DFT results

## amorphous ternary oxide containing indium and zinc in a mole ratio of 5 to 1, In atom (bonded to 6 O; 3.06 Å from the defect) at interstitial H (charge +1; as a hydroxyl; nearest metals Zn at 2.5 Å, In at 2.6 Å, In at 2.7 Å, In at 2.9 Å and In at 3.1 Å)
DFT-r2SCAN results
remark: such values missed their lab check, which had only other elements; a learned potential made the glass
¹¹⁵In quadrupole coupling C_Q (eQV_zz/h): -143 MHz
electric-field-gradient (EFG) asymmetry η: 0.27

## zinc blende SeZn, Ge on the Zn site, N_defect = 1E+20 cm-3, zero defect charge
r²SCAN + T-matrix and Boltzmann transport results
remark: this method missed its lab check
lattice thermal conductivity κL at 200 K: 14.0 W m⁻¹ K⁻¹
lattice thermal conductivity κL at 400 K: 7.89 W m⁻¹ K⁻¹
lattice thermal conductivity κL at 600 K: 5.39 W m⁻¹ K⁻¹